DFT results

| Crystal | System | Theory | Remark | Result |
|---|---|---|---|---|
| amorphous SiO2 with 4.1 OH per nm² | C atom (in C3H6O; bonded to 3 H and C; C-C 1.52 Å) of reacted acetone (inserted into a surface Si-O bond), coverage 0.69 per nm² | r2SCAN+rVV10 | one small patch, and a learned potential made the glass; the surface is metastable, as it has a lower form; other products may be lower | bond length C-H 1.09 Å; height above the adsorbate-free surface's top heavy atom -0.6 Å |
| one F atom replacing one O atom in a-InGaZnO4 cooled at a rate of 3 K ps⁻¹ | at an O site originally bonded to Ga at 1.89 Å, Ga at 1.89 Å, Ga at 1.92 Å | DD-PBE0 | a learned potential made the glass; not checked against measurements; one site in one model; includes a lasting rearrangement of the glass | transition level below conduction band (+1/-1) -0.26 eV |
| bare Ru(0001) | reaction [C3H8N]* + HfCp(NMe2)3 → NMe2* + [C3H8N]Hf(C5H5)(NMe2)2* (HfCp(NMe2)3 = (cyclopentadienyl)tris(dimethylamido)hafnium) at a full inhibitor layer of trimethylamine (bound by NMe3 → C3H8N* + ½ H2; 3.2 per nm²), less one molecule per cell,, 1.57 nm² cell | r2SCAN+rVV10 | an unconfirmed saddle | reacting Hf-N distance at the transition state (shorter of two) 2.43 Å; reacting Hf-N distance at the transition state (longer of two) 2.54 Å; reacting N-Ru distance at the transition state 2.88 Å |